First-principles data

W3Re (P2/m, no. 10), under biaxial strain of +1% in the (001) plane
functional: EAM (force field)
volume: 15 Å³/atom

Ti2CoNiGe2 (Pmn21, no. 31)
functional: PBE
density of states within about 0.4 eV of the Fermi level: 0.741 states/eV per atom

SbSI (Pnma, no. 62), +1.5% [001] uniaxial strain
functional: LDA
computed band gap: 1.4 eV
observed: unstrained SbSI (paraelectric, Pnma): optical gap 1.95 eV (300 K, optical absorption edge)

Mn2SeTe (C222)
functional: PBEsol
lattice constant a: 5.795 Å
lattice constant b: 5.971 Å
lattice constant c: 5.927 Å
density: 5.125 g/cm³
mean distance to the nearest neighbour: 2.513 Å

Bi2FeAlO6 (Fm-3m)
functional: PBEsol
computed band gap: 0.0 eV

CrWMoC2 (R3m, no. 160)
functional: PET-OMat-S (machine-learned potential)
elastic constant C44: 53.61 GPa
Poisson's ratio (Hill average): 0.370
longitudinal speed of sound in a polycrystal: 5.939 km/s
transverse speed of sound in a polycrystal: 2.698 km/s
elastic Debye temperature: 407.3 K

YSc2In3N6 (Cm, no. 8)
functional: r2SCAN
formation energy: -1.0 eV/atom

Cd2TeSe (P-4m2, no. 115), under biaxial strain of -3.6% in the (110) plane
functional: r2SCAN
computed band gap: 0.9 eV

Sc2GaAl3N6 (Cm, no. 8), under biaxial strain of -1% in the (100) plane
functional: PET-OMAD-S+D3(BJ) (machine-learned potential)
volume: 9 Å³/atom

HfTiO4 (P4/mmm)
functional: GLLB-SC
mean electron effective mass: 2.20 m_e

Ti2CN (P4/mmm), at 2 GPa
functional: PBEsol
lowest optical phonon at the zone centre (negative if imaginary): 299.4 cm⁻¹

Re3MoS4Se4 (Pm, no. 6)
functional: PET-OMat-S (machine-learned potential)
remark: doubtful: it includes the strain energy of another functional's geometry
formation energy: -0.4 eV/atom